Calculated properties

Within PBE, Ta2HfTiO8 (Immm) is found to have a mean density of states in a window of roughly ±0.4 eV centred on EF of 0.435 states/eV per atom, a spin polarization around the Fermi energy of 41.91 % and a highest spin moment of any atom of 0.560 Bohr magnetons.
Within PBE+D3(BJ), ordered NbW0.5Mo0.5S4 (P3m1) (+3% biaxial strain in the (0001) plane, other dimensions held) (remark: doubtful) is found to have a mean density of states in a window of roughly ±0.4 eV centred on EF of 0.364 states/eV per atom.
CsK2 (P63/mmc) (-2% biaxial strain in the (0001) plane) was studied in PBEsol, where its mean density of states in a window of roughly ±0.4 eV centred on EF equals 0.686 states/eV per atom and its average in-plane stress (tensile positive) equals -0.320 GPa.
Ge2Sn5C5 (Cm) was studied in r²SCAN, where its mean density of states in a window of roughly ±0.4 eV centred on EF equals 0.211 states/eV per atom.